reaction CCCCHO* + O* → CCCCO* + OH* on the Mo(110) surface / r2SCAN+rVV10//rev-vdW-DF2 (remark: the same calculation in rev-vdW-DF2 missed its lab check) / activation barrier from the separately adsorbed reactants: 2.08 eV
the reaction Ti(CH3)I3* + H* → TiI3* + CH4* on Al-terminated Al3Ti(110) / optB88-vdW//rev-vdW-DF2 (remark: the same calculation in rev-vdW-DF2 missed its lab check; a lower path, on which other bonds change too, may exist) / activation barrier from the separately adsorbed reactants: 1.20 eV
Zn(C₂H₅)(a) + RuF₅(a) → Zn(C₂H₅)F(a) + RuF₄(a) on a Ru(0001) surface / r2SCAN+rVV10//rev-vdW-DF2 (remark: the same calculation in rev-vdW-DF2 missed its lab check; further bonds break past the saddle) / activation barrier from the separately adsorbed reactants: 0.06 eV
the reaction Ti(CH3CH(CH3)O)3N* + H* → Ti(CH3CH(CH3)O)2N* + CH3CH(CH3)OH* on N/Ti-terminated TiN(100) / RPBE//rev-vdW-DF2 (remark: the saddle is only one stage's, and another may be higher; DFT didn't follow the whole path) / activation barrier from the separately adsorbed reactants: 0.97 eV
*MoNF₃ + *H → *MoNF₂ + *HF over Mo/N-terminated β-phase Mo₂N(001) / r2SCAN+rVV10//rev-vdW-DF2 (remark: the same calculation in rev-vdW-DF2 missed its lab check) / activation barrier from the separately adsorbed reactants: 2.52 eV
reaction Ir(EtCp)(chd)* + O* → Ir(EtCp)* + cyclo[CH(O)CHCH2CH2CHCH]* on Ir(211), chd: 1,3-cyclohexadiene / optB88-vdW//rev-vdW-DF2 (remark: the same calculation in rev-vdW-DF2 missed its lab check; the path may rise further; the barrier may be too low, as DFT didn't follow the whole path; a much lower path may exist; only an estimate, as no saddle converged) / activation barrier from the separately adsorbed reactants: 2.70 eV
the reaction Rh(hfac)(CO)2* + O* → Rh(CO)2* + CF3C(O)2CHC(CF3)O* on Rh(111), hfac: hexafluoroacetylacetonate / rev-vdW-DF2 (remark: this method missed its lab check; the saddle is only one stage's, and another may be higher; DFT didn't follow the whole path) / activation barrier from the separately adsorbed reactants: 1.30 eV
reaction NH₃* + I* → NH₂* + HI* on Ni-terminated δ-Ni₂Si(100) (axes b < a < c) / RPBE//rev-vdW-DF2 / activation barrier from the separately adsorbed reactants: 2.08 eV
reaction CH₃CH(CH)NC(CH₃)NCH(CH₂)CH₃* + O* → CH₃CH(CH)NC(CH₃)NCH(CH)CH₃* + OH* on the Co(0001) surface / optB88-vdW//rev-vdW-DF2 (remark: the same calculation in rev-vdW-DF2 missed its lab check; the barrier may be far too high, as the path may not begin at the reactant's lowest pose) / activation barrier from the separately adsorbed reactants: 1.36 eV
reaction of adsorbed Ti(CH₃)Cl₃ with adsorbed H to form adsorbed Ti(CH₃)Cl₂ and adsorbed HCl on the Si-terminated (111) surface of TiSi₂ in the C54 structure / r2SCAN+rVV10//rev-vdW-DF2 (remark: the same calculation in rev-vdW-DF2 missed its lab check) / activation barrier from the separately adsorbed reactants: 1.61 eV
the reaction MoBr4* + Si* → MoBr3* + SiBr* on Si-terminated tetragonal MoSi2(112) / rev-vdW-DF2 (remark: this method missed its lab check; a lower path, on which other bonds change too, may exist) / activation barrier from the separately adsorbed reactants: 0.94 eV
elementary step NiCl₂(ads) + Si(ads) → NiCl(ads) + SiCl(ads) on the Si-terminated (111) surface of NiSi₂ / optB88-vdW//rev-vdW-DF2 (remark: the same calculation in rev-vdW-DF2 missed its lab check; the path may rise further; the barrier may be too low, as DFT didn't follow the whole path; a lower minimum lies just before the saddle; only an estimate, as no saddle converged) / activation barrier from the separately adsorbed reactants: 0.20 eV
Al(C₂H₅)₃* + TiF₄* ⟶ Al(C₂H₅)₃F* + TiF₃* step at the Al-terminated γ-TiAl (110) slab / r2SCAN+rVV10//rev-vdW-DF2 (remark: the same calculation in rev-vdW-DF2 missed its lab check; only an estimate, as no saddle converged; the slab's lower magnetic state isn't used) / activation barrier from the separately adsorbed reactants: 1.00 eV
the reaction Ta((CH3)3CN)(N(CH3)2)(NH2)* + H* → Ta((CH3)3CN)(NH2)* + HN(CH3)2* on N-terminated ε-TaN(10-11) / rev-vdW-DF2 (remark: this method missed its lab check; the saddle is only one stage's, and another may be higher; a much lower path may exist; DFT didn't follow the whole path) / activation barrier from the separately adsorbed reactants: 2.05 eV
*AlH(CH₃)₂ + *NiCl₂ → *AlH(CH₃)₂Cl + *NiCl on the mixed Al/Ni-terminated NiAl(110) surface / optB88-vdW//rev-vdW-DF2 (remark: the same calculation in rev-vdW-DF2 missed its lab check; only an estimate, as no saddle converged; further bonds break past the saddle) / activation barrier from the separately adsorbed reactants: 0.97 eV
the reaction RuO(OH)* + H* → RuO* + H2O* on Al-terminated RuAl(100) / RPBE//rev-vdW-DF2 (remark: a lower path, on which other bonds change too, may exist; only an estimate, as no saddle converged) / activation barrier from the separately adsorbed reactants: 1.30 eV